formula; system; functional; remark; result
Fe_2 cluster on Si(111):H with each top-layer Si atom bonded to one H; most stable structure found, including reactions with the surface; rev-vdW-DF2; "the same calculation in r2SCAN+rVV10 missed its lab check; it reacts with the surface, and a lower structure may well be missing"; "binding energy per atom relative to isolated adatoms (positive = bound) 0.12 eV; formation energy per atom with respect to bulk metal 2.11 eV; average binding energy per atom of the supported cluster, free-atom reference (positive = bound) 2.92 eV"
a 3-atom Mo cluster on Ru(0001); lowest form found, unreacted with the surface; r2SCAN+rVV10; this method missed its lab check; "binding energy per atom relative to isolated adatoms (positive = bound) -0.02 eV; adatom detachment energy (one atom, final state an isolated adatom) 0.15 eV; formation energy per atom with respect to bulk metal 0.96 eV; average binding energy per atom of the supported cluster, free-atom reference (positive = bound) 5.03 eV"
a 4-atom Au cluster on bare α-Al2O3(0001); lowest form found, unreacted with the surface; HSE06+D3(BJ)//r2SCAN+rVV10; "the same calculation in r2SCAN+rVV10 missed its lab check; the flat form isn't level"; "binding energy per atom relative to isolated adatoms (positive = bound) 1.38 eV; average binding energy per atom of the supported cluster, free-atom reference (positive = bound) 2.34 eV; energy to split into supported clusters of 2 and 2 atoms 0.82 eV"
TiN(100)-supported Ru_3 cluster (bare support); most stable configuration found, no reaction with the surface; RPBE; the same calculation in r2SCAN+rVV10 missed its lab check; "binding energy per atom relative to isolated adatoms (positive = bound) 0.70 eV; adatom detachment energy (one atom, final state an isolated adatom) 1.18 eV; formation energy per atom with respect to bulk metal 2.13 eV; average binding energy per atom of the supported cluster, free-atom reference (positive = bound) 3.85 eV"
4 Mo atoms clustered on an α-cristobalite SiO₂(101) surface having 4.9 single surface hydroxyls (one OH per Si) per nm²; most stable configuration found, no reaction with the surface; PBEsol; "the same calculation in r2SCAN+rVV10 missed its lab check; may include a change of the surface itself; rests on an intact structure that is metastable against reacting with the surface; the flat form isn't level"; "binding energy per atom relative to isolated adatoms (positive = bound) 3.39 eV; adatom detachment energy (one atom, final state an isolated adatom) 5.04 eV; formation energy per atom with respect to bulk metal 3.43 eV; average binding energy per atom of the supported cluster, free-atom reference (positive = bound) 3.69 eV; energy to split into supported clusters of 2 and 2 atoms 3.52 eV"
W cluster with 4 atoms on θ-TaN(0001), the next N sites being fully occupied by NH; most stable configuration found, no reaction with the surface; RPBE; "the same calculation in r2SCAN+rVV10 missed its lab check; rests on an intact structure that is metastable against reacting with the surface; a cluster reacted with the surface in this method; an idealized termination; the flat form isn't level"; "binding energy per atom relative to isolated adatoms (positive = bound) 1.03 eV; adatom detachment energy (one atom, final state an isolated adatom) 1.51 eV; formation energy per atom with respect to bulk metal 3.05 eV; average binding energy per atom of the supported cluster, free-atom reference (positive = bound) 4.60 eV; energy to split into supported clusters of 2 and 2 atoms 3.09 eV"
a 2-atom Cu cluster on monolayer MoS2; lowest form found, unreacted with the surface; PBEsol; the same calculation in r2SCAN+rVV10 missed its lab check; "binding energy per atom relative to isolated adatoms (positive = bound) 0.28 eV; adatom detachment energy (one atom, final state an isolated adatom) 0.56 eV; formation energy per atom with respect to bulk metal 2.00 eV; average binding energy per atom of the supported cluster, free-atom reference (positive = bound) 2.08 eV"